When orthorhombic Na8Rb2Cs2As3P [Fmm2] is calculated with r2SCAN+D3(BJ) (remark: doubtful: it includes the strain energy of another functional's geometry), the energy of mixing from CsRbNa4As2 and CsRbNa4P2 in the Pmm2 structure is 0.117 meV/atom.